Computed values

In3LaSi2 in #191 | PBEsol | D(E) averaged from about 0.2 eV below to about 0.2 eV above E_F 0.572 states/eV per atom
dhcp Al | PBEsol | D(E) averaged from about 0.2 eV below to about 0.2 eV above E_F 0.407 states/eV per atom | Fermi velocity averaged over the Fermi surface 12.66 10⁵ m/s
Co3TiHfGeSi3 in #6 | PBEsol | D(E) averaged from about 0.2 eV below to about 0.2 eV above E_F 0.628 states/eV per atom
In3BSb2P2 in #35, at 3 GPa | PBE (remark: doubtful) | D(E) averaged from about 0.2 eV below to about 0.2 eV above E_F 0.076 states/eV per atom
TlZnScC2 in #115 | WC (remark: doubtful) | D(E) averaged from about 0.2 eV below to about 0.2 eV above E_F 0.242 states/eV per atom
MnFe2 in #164 | PBEsol (remark: not the ground state) | D(E) averaged from about 0.2 eV below to about 0.2 eV above E_F 1.493 states/eV per atom | Fermi velocity averaged over the Fermi surface 3.096 10⁵ m/s | DOS spin polarization near E_F -10.86 % | maximum local spin moment 0.837 Bohr magnetons
NiAs-type TiAs | PBEsol | D(E) averaged from about 0.2 eV below to about 0.2 eV above E_F 0.822 states/eV per atom | Fermi velocity averaged over the Fermi surface 2.719 10⁵ m/s
WMo in Cmmm, +1.5% uniaxial strain along [001] | LDA | D(E) averaged from about 0.2 eV below to about 0.2 eV above E_F 0.538 states/eV per atom | Fermi velocity averaged over the Fermi surface 8.063 10⁵ m/s
WMo3N4 in P-3m1 | PBE | D(E) averaged from about 0.2 eV below to about 0.2 eV above E_F 0.430 states/eV per atom
Bi2AuTl in #123 | PBE (remark: doubtful: the k-mesh, or the interpolation on it, may be too coarse) | D(E) averaged from about 0.2 eV below to about 0.2 eV above E_F 0.539 states/eV per atom | Fermi velocity averaged over the Fermi surface 7.940 10⁵ m/s
orthorhombic CoP | r²SCAN | D(E) averaged from about 0.2 eV below to about 0.2 eV above E_F 0.502 states/eV per atom
SnSTe, atomically thin sheet, -0.5% biaxial strain in its plane | PBE (remark: doubtful) | D(E) averaged from about 0.2 eV below to about 0.2 eV above E_F 0.251 states/eV per atom